Within PW91, Hf2In2O7 (C2/m) is found to have a calculated lowest direct band-gap energy E_dir of 2.609 eV.

Within B3LYP, GaInScN3 (Imm2) (-2.4% (001) biaxial strain) is found to have a calculated lowest direct band-gap energy E_dir of 2.978 eV.

Within HSE06@PBE, AlGa2YN4 (Pm) is found to have a calculated lowest direct band-gap energy E_dir of 3.275 eV.

Within PBE0@PBE, W2SeTe3 (P-6m2) is found to have a calculated lowest direct band-gap energy E_dir of 1.639 eV.